Simulation summary

Formula  Symmetry  System  Functional  Remark  Result
the reaction CH3C(CH)OH* → CH2C(CH)OH* + H* on Ru(0001)  -  -  RPBE//rev-vdW-DF2  -  Ea from the adsorbed reactant 0.71 eV
Mo₅₀Al₅₀ with an amorphous structure  -  amorphized by a melt-quench cycle  PBEsol  a learned potential made the glass  characteristic distance from Al to its nearest Al neighbour 2.60 angstrom; characteristic distance from Al to its nearest Mo neighbour 2.61 angstrom; characteristic distance from Mo to its nearest Mo neighbour 2.56 angstrom
(2×1)-reconstructed Si(100) surface with one Si–OH and one Si–H per dimer, all Si–OH on the same side of the row  -  surface O atom (bonded to H and Si, and to Ga of the adsorbate; donating an H bond to O; level with the adsorbate-free surface's top heavy atom) beside intact adsorbed GaMe3, at a coverage of 0.85/nm²  r2SCAN on r2SCAN+rVV10 geometries  -  ground-state Bader charge of O -1.50 e; QTAIM charge of O in the presence of the core hole, including the hole's charge -0.93 e
the gas-phase dissociative electron attachment e⁻ + Y(SH)3 → Y(SH)2⁻ + SH  -  -  CCSD(T)//ωB97X-D3(BJ)  not checked against measurements  thermochemical threshold at 0 K 2.47 eV
a-In–Ga–Zn–O with cation ratio In:Ga:Zn = 2:1:1  -  In atom (neighbours O at 2.09, 2.16, 2.17, 2.24 and 2.33 Å; H at 1.88 Å; nearest metal Ga at 3.07 Å; 1.88 Å from the defect) at interstitial H (charge -1; as H on metal; nearest metals In at 1.9 Å, In at 1.9 Å, In at 2.9 Å, Zn at 3.3 Å and Ga at 3.4 Å)  HSE06 on r2SCAN geometries  such values missed their lab check, which had only other elements; a learned potential made the glass; usually not the lowest form at this charge  ¹¹⁵In quadrupole coupling C_Q (eQV_zz/h) -154 MHz; electric field gradient asymmetry parameter 0.12
SiCl₃N(CH₃)₂/TiSi(210) (Si termination, lattice parameters b < c < a)  -  -  optB88-vdW//rev-vdW-DF2  the same calculation in rev-vdW-DF2 missed its lab check on binding energies  Gibbs adsorption energy within the harmonic approximation at 200 °C and 10 Pa 0.34 eV; Gibbs adsorption energy within the harmonic approximation at 300 °C and 10 Pa 0.61 eV; Gibbs adsorption energy within the harmonic approximation at 400 °C and 10 Pa 0.87 eV
AlAs (aluminium arsenide)  -  V_Al, global-minimum configuration found for each charge state  DD-r2SCAN  the spin is unsure; not checked against measurements  lowest of the three principal elastic dipole components, charge -1, Fermi level pinned to the VBM (positive = lattice dilation) -4.8 eV; intermediate principal double-force moment of the defect (elastic dipole, positive = expansive), charge -1, Fermi level at the top of the valence band -4.7 eV; maximum eigenvalue of the elastic dipole tensor Pij for q = -1 and EF = E_VBM (positive = expansive) 0.2 eV
gas-phase dissociation Rh(acac)(cod) → Rh(acac) + cod  -  acac: acetylacetonato, cod: 1,5-cyclooctadiene  ωB97M-V//ωB97X-D3(BJ)  not checked against measurements; a ground state's spin is unsure; spin-contaminated  bond dissociation energy at 0 K 3.57 eV
rearranged form of amorphous SiO2 with F  -  one impact of a neutral 25 eV Cl atom, normally incident, aimed 0.56 Å from F at depth 1.4 Å and 0.92 Å from Si at depth 2.3 Å, substrate temperature 0 K, depths relative to the highest substrate atom, negative above it  r2SCAN molecular dynamics  one trajectory, not a mean; a learned potential made the glass  slab kinetic energy at 0.8 fs 0.00 eV; slab kinetic energy at 6.2 fs 0.00 eV; slab kinetic energy at 11.6 fs 0.02 eV; slab kinetic energy at 17.3 fs 1.12 eV; slab kinetic energy at 20.3 fs 4.54 eV; slab kinetic energy at 26 fs 14.41 eV
the gas-phase dissociative ionization e⁻ + GeHMe2Cl → GeHMeCl⁺ + CH3 + 2 e⁻  -  -  B2GP-PLYP-D3(BJ)//ωB97X-D3(BJ)  not checked against measurements  thermochemical threshold at 0 K 10.74 eV
isolated slab with 12 metal-atom layers built from bulk ferroelectric Pca21 HfO₂ in the (011) orientation  -  3 adsorbed H₂O per face in a 37 Å² cell, negative face given 1 H⁺ taken from the positive face, polar direction c  r2SCAN+rVV10  not checked against measurements  average metal–oxygen bond distance for O bonded to 3 cations at the positively poled surface 2.10 angstrom; mean Bader charge of 3-coordinate oxygen at the positively polarised face -1.31 e; ⟨d(M–OH)⟩ for OH bound to 1 cation on the P+ face 2.06 angstrom; average QTAIM charge of OH with 1 cation neighbor at the surface with positive polarization charge -0.68 e; mean distance from OH to its 2 neighboring cations at the surface with positive polarization charge 2.15 angstrom; average net Bader charge of 2-fold cation-coordinated OH at the positive polar surface -0.69 e
pyridine adsorbed on a free monolayer of WSe2  -  coverage 0.66 per nm², intact  RPBE-D3//r2SCAN+rVV10  not checked against measurements  adsorption energy, negative when adsorption is favourable -0.53 eV
dissociative ionization of gaseous W(CO)₂ by electron impact to give W(CO) + CO⁺ + 2 e⁻  -  -  PBE0-D3(BJ)//ωB97X-D3(BJ)  not checked against measurements; a ground state's spin is unsure  thermochemical threshold at 0 K 16.29 eV
the reactant complex of the gas-phase reaction HfCpCl3 + cyclo[NHSiH2NHSiH2] → Hf(cyclo[NSiH2NHSiH2])Cl3 + CpH  -  singlet; second reactant: a molecular model of a silazane ring of two Si; surface modeled: silicon nitride  PBE0-D3(BJ)//ωB97X-D3(BJ)  not checked against measurements; a structure keeps a stray imaginary mode  relative enthalpy at 298 K (vs. separated reactants) -51.6 kJ mol⁻¹
the aqueous equilibrium [Ga(NH2OH)(H2O)5]³⁺ + NH2OH ⇌ [Ga(NH2OH)2(H2O)4]³⁺ + H2O  -  ligand, in any protonation state: hydroxylamine  PBE0-D3(BJ)/SMD//B3LYP-D4 with no outer waters  the same calculation in ωB97M-V/SMD missed its lab check; the method's mean absolute error on like measurements is 8.8 log units  base-10 logarithm of the binding constant K at 25 °C 5.8
zinc blende GeSi  F4̄3m, #216  Mg_Si  r2SCAN with HSE06 band edges  -  minimum stable charge state -2 e
SrMg₂Pd  Cmcm, #63  r2SCAN-relaxed structure, a < c < b  PBEsol  -  areal ballistic conductance for transport normal to the (111) plane 0.477 ×10¹⁵ S/m²
HBr on clean Ta-terminated θ-TaN(0001)  -  adsorbed as the whole molecule, 1.12 per square nanometre  r2SCAN+rVV10  the surface is metastable, as it has a lower form; at best metastable, as a reacted form is lower in r2SCAN+rVV10  Q_Bader(adsorbate), net -0.07 e; work function change upon adsorption -0.74 eV
AlOF in amorphous form  -  reaction Al(PMe3)* + PMe3(g) → Al(PMe3)2* at a top Al atom (originally bonded to 4 F and 2 O), on a reconstructed surface, cell area 1.39 nm²  ωB97M-V//r2SCAN+rVV10  not checked against measurements; a state may be metastable; one site of one small amorphous model  ligand uptake energy (negative = exothermic) 0.24 eV
P substituting for the Si atom at a dangling-bond site (three C back bonds) near the interface between SiO₂ and the polar faces of 4H-SiC  -  0.8 Å deep in 4H-SiC, interface 1, Si-face (0001) 4H-SiC/SiO₂  HSE06  one site in one model  spin-only total magnetic moment of the supercell, charge state +2 0.00 μ_B; d(P–C), shortest bond of the P atom, q = +2 1.735 angstrom; atomic charge of P in the intrinsic atomic orbital basis, charge state +2 1.28 e
NH₃ on Al-terminated θ-CuAl₂(001)  -  -  detailed balance with unit sticking on optB88-vdW//rev-vdW-DF2  the same calculation in rev-vdW-DF2 missed its lab check on binding energies  log10 of the desorption rate constant in s⁻¹ at 200 °C 6.7; log10 of the desorption rate constant in s⁻¹ at 300 °C 8.2; log10 of the desorption rate constant in s⁻¹ at 400 °C 9.2
model 4 of the SiO₂/Si(001) interface  -  Si atom (bonded to 4 Si at 2.29 to 2.40 Å; 1.0 Å into the Si from the interface) in a stack  HSE06 ΔSCF  atoms' shifts narrowly missed their lab check; one small model of the interface; the frozen core made Si's shifts 12% too large in test molecules  silicon 2p binding energy minus its average over the interior of the Si layer -0.28 eV
alpha-aluminum(III) oxide  -  C_Al–Oᵢ center, C1 geometry, q = +2  HSE06 at r2SCAN's lattice  -  average C–O bond length over 3 bonds to the defect C 1.383 angstrom; bond length r(O–O) in the defect center 1.399 angstrom
adsorbate-free Mo(110) surface  -  ordered monolayer of the amine C10H6F17N (R-NH2 → RNH2*, R = 1H,1H,2H,2H-perfluorodecyl), 1-molecule cell, 2.86 molecules/nm²  optB88-vdW on rev-vdW-DF2 geometries  not checked against measurements  ΔE_rxn per molecule (vs uncoated surface + gas, negative if favourable) -2.35 eV
gas-phase dissociative electron attachment e⁻ + Si(nPr)Cl → Si(nPr)⁻ + Cl  -  -  ωB97M-V//ωB97X-D3(BJ)  not checked against measurements  thermochemical threshold at 0 K 3.87 eV
ZnO (zinc monoxide)  -  N_O–N_O center, charge +1, spin 1/2, about C1 symmetry, nucleus: N with 1 N at 1.18 Å and 2 Zn at 2.10 to 2.11 Å, part of the defect, 1.18 Å from the atom with the most spin  HSE06  this charge is never the stable one  ¹⁴N A-tensor eigenvalue of smallest magnitude -14.7 MHz; intermediate-magnitude principal value of the ¹⁴N hyperfine tensor -16.9 MHz; largest-magnitude principal value of the ¹⁴N hyperfine tensor 48.0 MHz; core-polarization contribution to the ¹⁴N isotropic hyperfine coupling constant -19.7 MHz
gas-phase dissociation GaH2Et⁻ → GaHEt⁻ + H  -  -  ωB97M-V//ωB97X-D3(BJ)  not checked against measurements  0 K dissociation energy 2.42 eV
hydrogen-terminated 4H-SiC (0001̄) with bilayer-height steps  -  reaction H* + H* → H2(g) (recombinative desorption) at an atom of a step's edge and the lower terrace's nearest (Si-H and C-H), surface supercell of 2.62 nm²  r2SCAN+rVV10  not checked against measurements; a state with two lone dangling bonds may have a lower, spin-polarized form  reaction energy with products at infinite separation 3.57 eV
reactant complex of the gas-phase oxidative addition Rh(acac) + SiH2Cl2 → Rh(SiH2Cl)(acac)Cl  -  triplet; acac: acetylacetonate  ωB97X-D3(BJ)  a ground state's spin is unsure  entropy relative to the separated reactants at 298 K and 1 bar -164.0 J/(mol K)
gas-phase reaction HfI4 + HF → HfFI3 + HI  -  -  transition-state theory on ωB97M-V//PBE0-D3(BJ)  not checked against measurements; the barrier from the reactants' complex may be much higher  base-10 logarithm of the per-molecule reaction rate in s⁻¹ at 200 °C and p(co-reactant) = 100 Pa 2.7; base-10 logarithm of the per-molecule reaction rate in s⁻¹ at 300 °C and p(co-reactant) = 100 Pa 2.9; base-10 logarithm of the per-molecule reaction rate in s⁻¹ at 400 °C and p(co-reactant) = 100 Pa 3.0
the gas-phase protolysis Ru(C2H5)Cp(CO)2 + HI → Ru(C2H5)I(CO)2 + CpH  -  -  PBE0-D3(BJ)//ωB97X-D3(BJ)  the same calculation in ωB97M-V missed its lab check on activation energies  enthalpy of activation at 298 K (singlet pathway, from separated reactants) 99.0 kJ mol⁻¹
gas-phase reaction NCl2 → NCl + Cl  -  -  r2SCAN-D4//PBE0-D3(BJ)  not checked against measurements  ΔH_diss(298 K) of the bond 195.7 kJ mol⁻¹